Simulation summary

Within DFT-r2SCAN, an added sulfur atom in amorphous Ti35Si22N43 (one cell, most stable site, distances to neighboring Ti atoms 2.42, 2.45, 2.49 and 2.59 Å, without ZPE correction) (remark: not checked against measurements; a site's energy may be too low, if the glass itself settled; a most stable site has a host atom moved to another place, and a lower one may have been missed; a learned potential made the glass) is found to have an energy change per atom on dissolving from triplet S2 gas into the most stable site of -1.42 eV.
Within PBEsol on rescaled r2SCAN geometries, an added chlorine atom in amorphous W64B20N16 (in one cell, at the most stable site, with nearby atoms W 2.45, W 2.49, W 2.66, W 2.73, N 2.77, N 2.81, N 2.81, N 2.82, W 2.93, W 3.09 Å away, without zero-point energy) (remark: not checked against measurements; a most stable site has a host atom moved to another place, and a lower one may have been missed; a learned potential made the glass) is found to have an energy change per atom on dissolving from Cl2 gas into the most stable site of 0.45 eV.
Within PBEsol on rescaled r2SCAN geometries, an added oxygen atom in amorphous Zr41Si11N48 (one cell, most stable site, distances to neighboring Zr atoms 2.13, 2.16, 2.18 and 2.24 Å, without ZPE correction) (remark: not checked against measurements; a most stable site has a host atom moved to another place, and a lower one may have been missed; a learned potential made the glass) is found to have an energy change per atom on dissolving from triplet O2 gas into the most stable site of -4.68 eV.
Within DFT-r2SCAN, an extra C atom in amorphous W36Si14N50 (in one cell, at the most stable site, with nearby atoms Si 1.82, W 2.19, W 2.20, W 2.31, W 2.45, W 2.71 Å away, without zero-point energy) (remark: not checked against measurements; the glass itself settled at a site, which makes this unsure; a cell of the glass isn't fully settled; a learned potential made the glass) is found to have an Es at the most stable site per atom (diamond reference) of 0.03 eV.